DFT-PBEsol predicts that a neutral Sr monovacancy (VSr) (12-fold site) in Ba₅Sr₅Mg₂ in C2/m, monoclinic (36-atom cell, chemical potentials of the pure elements) has an energy of formation of 1.00 eV. AM05 predicts that a neutral B monovacancy (VB) in hP16-WB₃ (B-rich limit, 48-atom supercell) (remark: doubtful: it includes the strain energy of another functional's geometry) has an energy of formation of 2.54 eV. rev-vdW-DF2 gives a neutral Sr monovacancy (VSr) (next to 5 Ga and 3 Ir) in Sr₂IrGa₂ in C2/m, monoclinic (30-atom cell, chemical potentials of the pure elements) (remark: doubtful: it includes the strain energy of another functional's geometry) an energy of formation of 2.44 eV. r2SCAN+D3(BJ) predicts that the neutral O interstitial (Oᵢ) in NaSrRhF₆ in P312, trigonal (27-atom cell, chemical potentials of the pure elements) has an energy of formation of 1.22 eV.